Simulation summary

With r2SCAN meta-GGA, we obtain for a two-dimensional crystal of As1 Pb1 Se1 an average nearest-neighbor distance of 2.550 Å, a separation of the outermost nuclei along the surface normal of 3.718 Å, a unit-cell edge length a of 5.503 Å, a unit cell dimension b of 11.47 Å and an average nearest-neighbor distance at the 4-coordinate Pb site of 2.710 Å. Calculations on KMo2AgC2 (P-6m2) (+1.5% uniaxial strain along [0001], other dimensions held) with DFT (PBE) yield an average nearest-neighbor distance of 2.334 Å, a minimum first-shell coordination distance d_min of K of 2.936 Å and a longest K bond length in the first coordination shell of 3.156 Å. Calculations on a two-dimensional crystal of Bi2 Ge1 Te4 (strained +1% along both in-plane axes) with DFT (PBEsol) yield an average nearest-neighbor distance of 3.005 Å, a separation of the outermost nuclei along the surface normal of 11.00 Å, a minimum first-shell coordination distance d_min of Bi of 3.031 Å and a longest Bi bond length in the first coordination shell of 3.226 Å. With DFT (PBE), we obtain for Co1 Pt1 Si2 (P2_1) (biaxially strained by -3% in the (001) plane, cell otherwise fixed) an average nearest-neighbor distance of 2.337 Å, a minimum first-shell coordination distance d_min of Pt of 2.403 Å and a longest Pt bond length in the first coordination shell of 2.956 Å. Calculations on Fe1 La2 O6 Ti1 (P4/mmm) (at the lattice parameters of La2FeAlO6) with DFT (PBE) yield an average nearest-neighbor distance of 2.073 Å and an average nearest-neighbor distance at the 6-coordinate Ti site of 1.916 Å. With rev-vdW-DF2, we obtain for SnSb2S2Te2 (R3m) (+2.4% biaxial strain in the (0001) plane, other dimensions held) an average nearest-neighbor distance of 2.899 Å, a minimum first-shell coordination distance d_min of S of 2.769 Å and a longest S bond length in the first coordination shell of 3.243 Å. With DFT (PBEsol), we obtain for Mo3Ir3Ge2Si (P-6) (on the lattice of Mo3Co3Ge2Si) an average nearest-neighbor distance of 2.354 Å and an average nearest-neighbor distance at the 12-coordinate Ir site of 2.633 Å. Calculations on O3 Se3 Sr2 Zr2 (Pmmm) (at the lattice parameters of Sr2Zr2O3S3) with DFT (PBE) yield an average nearest-neighbor distance of 2.417 Å and an average nearest-neighbor distance at the 2-coordinate Se site of 2.504 Å. Calculations on Al1 As5 Ga1 In3 (Cm) (+1% [010] uniaxial strain, lateral dimensions fixed) with DFT (PBEsol) yield an average nearest-neighbor distance of 2.517 Å, a minimum first-shell coordination distance d_min of Al of 2.457 Å and a longest Al bond length in the first coordination shell of 2.496 Å. Calculations on Ta3Nb3V2N8 (P3m1) (-3% uniaxial strain along [11-20], other dimensions held) with r2SCAN meta-GGA yield an average nearest-neighbor distance of 2.152 Å, a minimum first-shell coordination distance d_min of Nb of 2.188 Å and a longest Nb bond length in the first coordination shell of 2.219 Å. Calculations on orthorhombic platinum silicide (Pnma) (biaxially strained by -2.25% in the (010) plane, cell otherwise fixed) with r2SCAN meta-GGA yield an average nearest-neighbor distance of 2.400 Å, a minimum first-shell coordination distance d_min of Pt of 2.400 Å and a longest Pt bond length in the first coordination shell of 2.872 Å. With DFT (PBEsol), we obtain for P1 Pb2 S6 Y1 (Fm-3m) (at the lattice parameters of ScPb2PS6) an average nearest-neighbor distance of 2.427 Å and an average nearest-neighbor distance at the 6-coordinate Y site of 2.517 Å. Calculations on B1 In1 Zr2 (P6_3/mmc) (under +3% shear between [11-20] and [1-100]) with r2SCAN meta-GGA yield an average nearest-neighbor distance of 2.581 Å, a minimum first-shell coordination distance d_min of B of 2.366 Å and a longest B bond length in the first coordination shell of 2.394 Å. Calculations on a sheet of SrHfS6 with DFT (PBEsol) yield an average nearest-neighbor distance of 2.604 Å, a separation of the outermost nuclei along the surface normal of 8.379 Å, a unit-cell edge length a of 3.602 Å and a mean distance between the S site and its first-shell neighbors of 2.755 Å. Calculations on NbSi2 (niobium disilicide) (I4/mmm) (at the lattice parameters of WSi2) with DFT (PBEsol) yield an average nearest-neighbor distance of 2.595 Å and an average nearest-neighbor distance at the 10-coordinate Nb site of 2.615 Å. With DFT (PBEsol), we obtain for a two-dimensional crystal of Mo3 Se1 Te7 W1 (strained +1% along both in-plane axes) an average nearest-neighbor distance of 2.696 Å, a separation of the outermost nuclei along the surface normal of 10.59 Å, a minimum first-shell coordination distance d_min of Mo of 2.604 Å and a longest Mo bond length in the first coordination shell of 2.942 Å. With DFT (PBE), we obtain for Ge1 Rh3 (Pm-3m) an average nearest-neighbor distance of 2.725 Å, a unit-cell edge length a of 3.853 Å and an average nearest-neighbor distance at the 12-coordinate Rh site of 2.725 Å. With DFT (PBEsol), we obtain for NbTi3Si3Ge (Pm) (+2% uniaxial strain along [100], other dimensions held) an average nearest-neighbor distance of 2.577 Å, a minimum first-shell coordination distance d_min of Ti of 2.520 Å and a longest Ti bond length in the first coordination shell of 3.155 Å. Calculations on Ag1 Co1 Sb1 Sn1 (Pmn2_1) (at the lattice parameters of CoAgGaSb) with DFT (PBE) yield an average nearest-neighbor distance of 2.614 Å and an average nearest-neighbor distance at the 6-coordinate Sn site of 2.684 Å. Calculations on Ge2 Pt1 Zn1 (P-3m1) (at the lattice parameters of PtZnSn2) with DFT (PBE) yield an average nearest-neighbor distance of 2.655 Å and an average nearest-neighbor distance at the 6-coordinate Ge site of 2.876 Å. Calculations on Bi1 Cs1 O2 (C2/c) (at the lattice parameters of RbBiO2) with DFT (PBE) yield an average nearest-neighbor distance of 2.308 Å and an average nearest-neighbor distance at the 6-coordinate Cs site of 3.035 Å. Calculations on a two-dimensional crystal of Bi1 Sb1 Se1 Te2 (strained +2% along both in-plane axes) with DFT (PBE) yield an average nearest-neighbor distance of 2.990 Å, a separation of the outermost nuclei along the surface normal of 7.077 Å, a minimum first-shell coordination distance d_min of Sb of 2.939 Å and a longest Sb bond length in the first coordination shell of 3.212 Å. Calculations on Ge3 Pd1 Pt5 (Amm2) (under +1.8% shear between [100] and [001]) with DFT (PBEsol) yield an average nearest-neighbor distance of 2.496 Å, a minimum first-shell coordination distance d_min of Ge of 2.443 Å and a longest Ge bond length in the first coordination shell of 2.804 Å. Calculations on Mg4 N4 Zr1 (P-43m) (biaxially strained by +1.5% in the (001) plane, cell otherwise fixed) with DFT (PBE) yield an average nearest-neighbor distance of 2.141 Å, a minimum first-shell coordination distance d_min of N of 2.125 Å and a longest N bond length in the first coordination shell of 2.197 Å. With DFT (PBEsol), we obtain for a sheet of C (-2.4% biaxial strain in its plane) an average nearest-neighbor distance of 1.387 Å, a separation of the outermost nuclei along the surface normal of 0.000 Å, a minimum first-shell coordination distance d_min of C of 1.387 Å and a longest C bond length in the first coordination shell of 1.387 Å. With DFT (PBEsol), we obtain for Bi1 Pt2 Y5 (I4/mcm) (at the lattice parameters of Y5Ni2Bi) an average nearest-neighbor distance of 2.940 Å and an average nearest-neighbor distance at the 9-coordinate Pt site of 2.920 Å. With DFT (PBE), we obtain for TiO2 (titanium dioxide) (Fd-3m) (-2.4% [001] uniaxial strain, lateral dimensions fixed) an average nearest-neighbor distance of 1.805 Å, a minimum first-shell coordination distance d_min of O of 1.805 Å and a longest O bond length in the first coordination shell of 1.805 Å. With DFT (PBEsol), we obtain for stannite-type copper cadmium tin selenide (biaxially strained by +1% in the (001) plane, cell otherwise fixed) an average nearest-neighbor distance of 2.464 Å, a minimum first-shell coordination distance d_min of Sn of 2.602 Å and a longest Sn bond length in the first coordination shell of 2.602 Å. With DFT (PBE), we obtain for Ga3 In1 N4 (Amm2) (biaxially strained by -1.5% in the (010) plane, cell otherwise fixed) an average nearest-neighbor distance of 1.972 Å, a minimum first-shell coordination distance d_min of N of 1.926 Å and a longest N bond length in the first coordination shell of 2.120 Å. With r2SCAN meta-GGA, we obtain for Ru3Cu2NiAl6 (Cmmm) (-3.6% uniaxial strain along [010], other dimensions held) an average nearest-neighbor distance of 2.485 Å, a minimum first-shell coordination distance d_min of Ru of 2.466 Å and a longest Ru bond length in the first coordination shell of 2.978 Å. Calculations on Ag2 Cu1 Sn1 (Pmn2_1) (under +2.25% shear between [001] and [100]) with DFT (PBEsol) yield an average nearest-neighbor distance of 2.799 Å, a minimum first-shell coordination distance d_min of Sn of 2.800 Å and a longest Sn bond length in the first coordination shell of 2.970 Å. Calculations on Co1 Ni3 Si4 (R3) (under +2.25% shear between [0001] and [11-20]) with DFT (PBE) yield an average nearest-neighbor distance of 2.351 Å, a minimum first-shell coordination distance d_min of Si of 2.319 Å and a longest Si bond length in the first coordination shell of 2.812 Å.